Computed values

C2 Nb1 V1 in Pmm2 was studied in MACE-MPA-0 (machine-learned potential), where its shear modulus (Hill average) equals 98.63 GPa, its Young's modulus (Hill average) equals 268.5 GPa, its Poisson's ratio (Hill average) equals 0.361, its longitudinal speed of sound in a polycrystal equals 8.298 km/s, its transverse speed of sound in a polycrystal equals 3.871 km/s and its elastic Debye temperature equals 591.0 K.